{"formula": "Ta2NbAl9", "sg": "C2/m", "case": "(100) surface, 8.5 Å film", "xc": "DFT (LDA)", "DOS within ~0.2 eV of EF [states/eV per atom]": 0.730}
{"formula": "HfSnSi2O8", "sg": "Fmm2", "xc": "TPSS", "remark": "doubtful", "reciprocal of the direction-averaged inverse hole effective mass [m_e]": 2.387}
{"formula": "ordered Ga0.5Al0.5N", "sg": "C222, no. 21", "case": "(110) biaxial strain ε = -1.5% (a {100} plane of the underlying cubic structure)", "xc": "DFT-PBEsol", "cell length a [Å]": 4.377, "unit cell dimension b [Å]": 4.514, "unit-cell parameter c [Å]": 4.356}
{"formula": "NaBiS2", "sg": "R-3m", "xc": "MACE-MPA-0+D3(BJ) (machine-learned potential)", "volume per atom [Å³ per atom]": 23.2}
{"formula": "fluorite-type PtGa2", "sg": "Fm-3m", "case": "(110) surface, 6.3 Å film", "xc": "DFT-PBE", "remark": "doubtful: it includes the strain energy of another functional's geometry", "surface energy [J/m²]": 0.97}
{"formula": "Cu", "sg": "Fm-3m", "case": "(001) surface, 5.3 Å film", "xc": "EAM (force field)", "surface energy [J/m²]": 1.31, "experiment": "Cu (Fm-3m): mean surface energy 1.67 J/m² (solid-vapour, used for boundary data at 1065 C)"}
{"formula": "CdHgTe2", "sg": "P3m1", "case": "Al substituting for Hg, 1 in 9", "xc": "DFT (LDA)", "cell length a [Å]": 4.564, "unit-cell parameter c [Å]": 7.388, "average distance from the dopant site to its 4 nearest neighbors [Å]": 2.643, "ΔV_atom/V_atom [%]": -0.295}
{"formula": "CoFe3", "case": "(010) film, t_film ≈ 8 Å, surface ∥ parent {110}_cubic", "xc": "DFT-PBE", "net magnetization [μB per atom]": 2.41}
{"formula": "ordered Sn0.5Si0.5O2(110)", "sg": "I41/amd, no. 141", "case": "t_film = 7.0 Å", "xc": "rigid-ion Morse (force field)", "surface energy [J/m²]": 2.15}
{"formula": "Al3Cu2", "sg": "P-3m1, no. 164", "case": "O_i^× center, Al-rich limit, 30-atom supercell", "xc": "AM05", "remark": "doubtful: it includes the strain energy of another functional's geometry", "E_form [eV]": -2.57}
{"formula": "WSiC2", "sg": "P63mc, no. 186", "case": "Al_Si center, substitution level 1/8", "xc": "PET-OMAD-S (machine-learned potential)", "substitution energy E_sub [eV]": 0.38}
{"formula": "AlNi", "sg": "P213, no. 198", "xc": "DFT-PBE", "cell length a [Å]": 4.628, "crystallographic density Dx [g/cc]": 5.739, "average nearest-neighbor distance [Å]": 2.416, "shortest interatomic contact [Å]": 2.416, "experiment": "AlNi (Pm-3m): density 5.9 g/cm³ (298 K)"}